First-principles data

ZrPt2Si3 (#139) | vdW-DF-cx | density of states within about 0.4 eV of the Fermi energy 0.343 states/eV per atom
Ca4SSe3 (#65) | r²SCAN+rVV10 | cell volume per atom 25.2 Å^3/atom
Ag3TeSe4 (#12) | PET-OMAD-S (machine-learned potential) | bulk modulus K 59 GPa
MnCo3Ga2 (#164), ε_[1-100] = -1.2%, uniaxial | MACE-MPA-0 (machine-learned potential) | E_strain 1.323 meV per atom | axial stress under uniaxial loading (tensile positive) -3.001 GPa